DFT results

When SiB12C2 in Cm, monoclinic is calculated with derived from diffusion Monte Carlo on cohesion (with LDA's fixed nodes) and from the RPA on formation and cohesion (on r2SCAN's orbitals), the shortfall of the RPA's cohesive energy is 0.42 eV per atom.
We ran derived from diffusion Monte Carlo on cohesion (with LDA's fixed nodes) and from the RPA on formation and cohesion (on r2SCAN's orbitals) on rhombohedral aluminum carbide and found that its shortfall of the RPA's cohesive energy is 0.34 eV per atom.
We ran derived from diffusion Monte Carlo on cohesion (with LDA's fixed nodes) and from the RPA on formation and cohesion (on r2SCAN's orbitals) on CaB2C2 in I4/mcm and found that its shortfall of the RPA's cohesive energy is 0.43 eV per atom.
We ran derived from diffusion Monte Carlo on cohesion (with LDA's fixed nodes) and from the RPA on formation and cohesion (on r2SCAN's orbitals) on BaMg2Sb2 in P-3m1, trigonal and found that its shortfall of the RPA's cohesive energy is -0.01 eV per atom.